DFT results

Compound  System  Functional  Remark  Result
(2×1)-reconstructed Si0.5Ge0.5(100) surface with every dimer atom capped by a single Cl  one impact of a neutral 35 eV Ar atom, normal incidence, aimed 0.1 Å from the middle of the widest gap between the top atoms, path passing 1.85 Å from Ge 1.2 Å below the top and 0.23 Å from Ge 2.5 Å below the top, slab at 0 K  PBEsol on r²SCAN geometries  not checked against measurements; the slab is thin for this impact; one trajectory, not a mean  total-energy difference, final state (relaxed slab, departed species at rest) minus initial state (undisturbed slab, free projectile) 5.76 eV
hydroxylated monoclinic HfO2(-111), with 2.3 terminal OH and 2.3 bridging OH per nm², after adding 6.1 HF per nm²  one impact of a neutral 25 eV Ar atom, perpendicular incidence, target point 0.1 Å from the highest Hf, line 1.56 Å from H lying 0.9 Å above the top and 1.62 Å from H lying 0.8 Å above the top, substrate at 0 K  PBEsol on r²SCAN geometries  not checked against measurements; a longer run might end differently; one trajectory, not a mean  total-energy difference, final state (relaxed slab, departed species at rest) minus initial state (undisturbed slab, free projectile) 4.08 eV
(2×1)-reconstructed silicon (100) surface with one fluorine atom bonded to each dimer atom  one impact of a neutral 25 eV Kr atom, normal incidence aimed 1.31 Å from one Si and 0.63 Å from another, these lying 2.5 Å and 3.9 Å below the top respectively, slab at 0 K  RPBE on r²SCAN geometries  not checked against measurements; one trajectory, not a mean  post-impact energy change, relaxed slab holding the Kr plus departed species at rest, referenced to the pristine slab plus free projectile 6.40 eV
α-quartz SiO2(0001) with 9.7 geminal silanol groups/nm², dosed with 5.6 HF/nm²  one impact of a neutral 50 eV Ar atom, incidence along the normal, b = 0.63 Å to O at height 3.1 Å above the top and b = 0.63 Å to H at height 2.6 Å above the top, aimed 0.1 Å from the highest Si atom, slab at 0 K  RPBE on r²SCAN geometries  not checked against measurements; a longer run might end differently; one trajectory, not a mean  total-energy difference, final state (relaxed slab, departed species at rest) minus initial state (undisturbed slab, free projectile) 0.66 eV
β-phase Si3N4(0001) with F at 6.0 per nm² and NH at 6.0 per nm²  one impact of a neutral 50 eV Ar atom, perpendicular incidence, target point 0.1 Å from the highest Si, line 0.93 Å from F lying 1.1 Å above the top and 0.10 Å from Si lying 0.1 Å below the top, substrate at 0 K  r²SCAN+rVV10 on r²SCAN geometries  not checked against measurements; one trajectory, not a mean  total-energy difference, final state (relaxed slab, departed species at rest) minus initial state (undisturbed slab, free projectile) 4.18 eV